DFT results

1. IF5 in Cmc21: HSE06+D3 longest distance from F to its first shell of neighbours 1.913 Å
2. Ag2AsOF5 in Imm2, orthorhombic, -1% isotropic strain within the (001) plane: DFT-HSE06 longest distance from F to its first shell of neighbours 1.805 Å, strain normal to the (001) plane 1.025 %
3. ZnGaF5 in Immm, orthorhombic, +1.5% axial strain in the [100] direction: DFT-HSE06 longest distance from F to its first shell of neighbours 1.892 Å, mean transverse strain -0.329 %
4. C18H10F3NO6S4 in P-1, at 2 GPa: rVV10 longest distance from F to its first shell of neighbours 1.368 Å, change in volume -9.340 %